{"compound": "ordered MnSe0.5Te0.5", "space_group": "R3m, No. 160", "system": "spins alternating (0001) planes", "method": "DFT-LDA", "remark": "doubtful: it includes the strain energy of another functional's geometry", "energy difference ΔE with respect to the ferromagnetically initialised state [meV per Mn atom]": -279.9}
{"compound": "antiperovskite Mn3ZnC", "space_group": "Pm-3m, No. 221", "system": "no spin", "method": "GGA-PBEsol", "remark": "doubtful: it includes the strain energy of another functional's geometry", "energy difference ΔE with respect to the ferromagnetically initialised state [meV per Mn atom]": 157.8}
{"compound": "Zr3Mn8Si", "space_group": "P3m1, No. 156", "system": "no spin", "method": "rSCAN", "remark": "doubtful: it includes the strain energy of another functional's geometry", "energy difference ΔE with respect to the ferromagnetically initialised state [meV per Mn atom]": 62.50}
{"compound": "MnPdGe", "space_group": "P-62m, No. 189", "system": "no spin", "method": "revPBE", "remark": "doubtful: it includes the strain energy of another functional's geometry", "energy difference ΔE with respect to the ferromagnetically initialised state [meV per Mn atom]": 1287}